Simulation summary

With ωB97X-D3(BJ), we obtain for the saddle point for the gas-phase RhF6 + Zn(C2H5)2 → Rh(C2H5)F5 + Zn(C2H5)F ligand-exchange reaction (quartet path, step 1 of 2) a Rh–F distance (bond broken in the reaction) of 3.22 Å, a Mayer bond order for the rhodium–fluorine bond that undergoes cleavage in the reaction of 0.03, a Zn–C distance (bond broken in the reaction) of 2.29 Å, a Mayer bond order for the zinc–carbon bond that undergoes cleavage in the reaction of 0.42, a Rh–C separation for the bond created by the reaction of 4.49 Å and a MBO of the Rh–C bond that forms in the reaction of 0.00.